First-principles data

r²SCAN run on Cu8Pt3 (space group C2/m), cobalt at the platinum position (next to 11 Cu and 1 Pt), site fraction 1/9 finished: a-axis length = 8.179 Å, b-axis lattice constant = 3.703 Å, c = 9.441 Å, mean dopant–neighbour distance over the 12 closest atoms = 2.577 Å, relative change in volume per atom = -0.816 %
r²SCAN run on Ca3SiO (space group Imma), bismuth at the silicon position, site fraction 1/8 finished: a-axis length = 6.661 Å, b-axis lattice constant = 9.414 Å, c = 6.672 Å, mean dopant–neighbour distance over the 12 closest atoms = 3.416 Å, relative change in volume per atom = 0.849 %
r2SCAN+D3(BJ) run on rhombohedral As2Te3, tantalum at the arsenic position, site fraction 1/14 finished: a-axis length = 4.059 Å, mean dopant–neighbour distance over the 6 closest atoms = 2.794 Å, relative change in volume per atom = 0.132 %
PBEsol run on Bi2PdLa (space group C2/m) finished: a-axis length = 6.617 Å, b-axis lattice constant = 6.617 Å, c = 10.16 Å
r²SCAN run on Al4Ag3AuSr2 (space group C222) finished: a-axis length = 6.290 Å, b-axis lattice constant = 6.311 Å, c = 10.99 Å
r²SCAN run on InY3O (space group Pm-3m), tin at the indium position, site fraction 1/8 finished: a-axis length = 4.770 Å, mean dopant–neighbour distance over the 12 closest atoms = 3.361 Å, relative change in volume per atom = -0.107 %
r²SCAN run on PdZrAs (space group P31m), niobium at the zirconium position, site fraction 1/9 finished: a-axis length = 6.702 Å, c = 3.974 Å, mean dopant–neighbour distance over the 11 closest atoms = 2.948 Å, relative change in volume per atom = -0.801 %
r²SCAN run on SnSiO4 (space group Cmmm), aluminum at the silicon position, site fraction 1/4 finished: a-axis length = 6.310 Å, b-axis lattice constant = 6.442 Å, c = 2.968 Å, mean dopant–neighbour distance over the 6 closest atoms = 1.931 Å, relative change in volume per atom = 2.054 %
r²SCAN run on Ir3Si (space group I4/mcm) finished: a-axis length = 5.244 Å, c = 7.979 Å; vs experiment: a = 5.222, c = 7.954 Å (U3Si type)
HSE06 run on AuAgS2 (space group P2_1/c) finished: a-axis length = 6.295 Å, b-axis lattice constant = 8.922 Å, c = 6.469 Å, interaxial angle β in the conventional cell = 109.6 deg
r²SCAN run on NiWO4 (space group P2/c), Sb substituting for W, 25% Sb (remark: not the ground state) finished: a-axis length = 4.557 Å, b-axis lattice constant = 5.629 Å, c = 4.929 Å, mean dopant–neighbour distance over the 6 closest atoms = 2.001 Å, relative change in volume per atom = -0.598 %
r²SCAN run on TlSe-type GaInTe2, sodium at the indium position, site fraction 1/8 finished: a-axis length = 8.483 Å, c = 6.801 Å
r²SCAN run on ferroelectric TaLiO3, zinc at the tantalum position, site fraction 1/8 finished: a-axis length = 5.135 Å, mean dopant–neighbour distance over the 6 closest atoms = 2.062 Å, relative change in volume per atom = 0.604 %
r²SCAN run on rock salt ThC (space group Fm-3m), phosphorus at the carbon position, site fraction 1/16 finished: a-axis length = 5.404 Å, mean dopant–neighbour distance over the 6 closest atoms = 2.829 Å, relative change in volume per atom = 2.338 %
r²SCAN run on AuY6Se5 (space group C2/m) finished: a-axis length = 7.124 Å, b-axis lattice constant = 12.32 Å, c = 7.107 Å, interaxial angle β in the conventional cell = 109.4 deg
r²SCAN run on K2InBiCl6 (space group R3), Ba substituting for K (site 2 of 2), 1 in 8 finished: a-axis length = 7.688 Å, c = 20.26 Å, mean dopant–neighbour distance over the 6 closest atoms = 3.084 Å, relative change in volume per atom = 1.537 %